Calculated properties

Task: estimate the DFT (PBEsol) result for GaAsO4 (I-4).
Answer: bulk modulus 24 GPa